Computed values

Formula; Symmetry; System; Method; Remark; Formation energy [eV]
Ga4In5LaLu2; Pmm2; point defect V_In^{0} (site 2 of 5), pure-element reservoirs, 24-atom supercell; PBEsol; -; 1.03
Cu4ScY3; Im-3m; point defect Y_Cu^{0}, pure-element reservoirs, 32-atom supercell; PET-MAD-S 1.6 (machine-learned potential); -; 2.24
SrLa2P2Cl2; Cc; neutral La vacancy (site 2 of 2), 28-atom cell, from the pure elements; PET-OMat-S (machine-learned potential); -; 3.70
ordered Hf0.5Zr0.5SiO4; I-4m2; point defect H_i^{0}, pure-element reservoirs, 36-atom supercell; PBE; -; 3.11
ordered Sn0.1Si0.4Ge0.5; Cm; point defect Si_Ge^{0} (site 3 of 5), pure-element reservoirs, 30-atom supercell; LDA; doubtful: it includes the strain energy of another functional's geometry; 0.04
LaMg4Si3; P4/mmm; point defect V_Si^{0} (9-fold site), pure-element reservoirs, 32-atom supercell; MACE-MPA-0 (machine-learned potential); -; 1.41
GaAlAs2; R3m; neutral As-on-Ga antisite (site 2 of 2), 32-atom cell, from the pure elements; r²SCAN; -; 2.41
GeS2 (germanium disulphide); Ibam; point defect H_i^{0}, Ge-rich chemical potentials, 36 atoms per supercell, biaxial ε_∥ = -2.4% in (001); SevenNet-0+D3(BJ) (machine-learned potential); -; 0.03